Calculated properties

1. (10-10)-oriented AgCoSb2 surface (No. 164), thickness t = 7.0 Å: SevenNet-0 (machine-learned potential) specific surface energy 0.56 J m⁻²
2. Ti3WSi2Ge2 (No. 6), silicon-site arsenic (As(Si)) (next to 6 Si, 5 Ti and 1 W), substitution level 1/8: rev-vdW-DF2 DOS near EF (about ±0.4 eV) 0.644 states/eV per atom
3. BiIn3Pd4Au8 (No. 139): PET-MAD-S 1.6 (machine-learned potential) cell volume per atom 18.0 Å³/atom
4. Mg2SSe (R3m), (11-20) surface, 4.1 Å film: PBEsol+D3(BJ) E_vac − E_VBM 6.08 eV
5. WMo (Cmme), (010) surface, 4.4 Å film: DFT-PBEsol specific surface energy 3.21 J m⁻²
6. Sc2AlGaO6 (R3): LAK (remark: doubtful) directional harmonic mean hole mass ⟨1/mh*⟩⁻¹ 1.162 m_e
7. (100)-oriented TaYO4 surface (No. 119), thickness t = 6.0 Å: HSE06@PBE calculated bandgap energy 3.55 eV; vs experimental value: TaYO4 (phase not stated): optical gap 5.1 eV (undoped, absorption and luminescence spectra)
8. BaPbSn2O6 (Amm2), neutral Sn vacancy, 30-atom cell, from the pure elements: revPBE+D3(BJ) (remark: doubtful: it includes the strain energy of another functional's geometry) ΔEf 7.34 eV
9. MgSc (C2/m): DFT-PBEsol cell volume per atom 23.1 Å³/atom
10. CuSn3O4 (Pmm2), neutral Cu vacancy, 32-atom cell: PBE+D3(BJ) mean outward displacement of first-shell atoms from the defect site 0.143 Å, greatest distance moved by any host atom 0.170 Å
11. (111)-oriented B32 CdLi surface, thickness t = 11.6 Å: DFT-PBEsol (remark: doubtful: it includes the strain energy of another functional's geometry) specific surface energy 0.68 J m⁻²
12. (100)-oriented α-ZrSi surface (No. 62), thickness t = 6.9 Å: PET-OMAD-S (machine-learned potential) specific surface energy 2.38 J m⁻²
13. (11-20)-oriented AlBN2 surface (No. 156), thickness t = 8.6 Å: DFT (r2SCAN) E_vac − E_VBM 5.30 eV
14. Sn2HfSiO8 (No. 35), tin-site gallium (Ga(Sn)) (site 1 of 2), substitution level 1/8: PET-OMAD-S (machine-learned potential) substitution energy E_sub 0.67 eV
15. Mo3NbSe5Te3 (No. 156): DFT-PBE (remark: doubtful: it includes the strain energy of another functional's geometry) E_form -0.51 eV atom⁻¹
16. AlP, slab model of the (110) surface, roughly 10 angstroms thick: hybrid DFT (HSE06) E_vac − E_VBM 6.20 eV
17. (001)-oriented rock-salt PbTe surface (No. 225), thickness t = 12.9 Å: DFT (r2SCAN) (remark: doubtful: it includes the strain energy of another functional's geometry) specific surface energy 0.19 J m⁻²
18. TiHf2ZrO8 (No. 21): MACE-MPA-0 (machine-learned potential) E_form -3.53 eV atom⁻¹
19. (010)-oriented MgSb2 surface (No. 11), thickness t = 10.1 Å: DFT-PBEsol ⟨dNN⟩ 2.885 Å, vertical distance between the film's topmost and bottommost nuclei 8.736 Å, shortest interatomic distance 2.852 Å
20. HfTiNbN3 (C2): revPBE DOS near EF (about ±0.4 eV) 0.373 states/eV per atom
21. GeBi2Te4 (R-3m), sheet, 2 layers: DFT (LDA) E_vac − E_VBM 5.18 eV
22. (111)-oriented antifluorite Li2S surface (No. 225), thickness t = 9.9 Å: DFT (LDA) E_vac − E_VBM 4.83 eV
23. (11-20)-oriented layered hexagonal AlN surface (No. 194), thickness t = 9.9 Å: RPBE E_vac − E_VBM 4.54 eV; vs experimental value: AlN (P63mc): ionisation energy 9.5 eV (air-exposed epitaxial film, unchanged after sputter and anneal, synchrotron ARUPS)
24. (100)-oriented monoclinic GaAlO3 surface, thickness t = 5.2 Å: DFT-PBE ⟨dNN⟩ 1.853 Å, vertical distance between the film's topmost and bottommost nuclei 3.879 Å, shortest interatomic distance 1.770 Å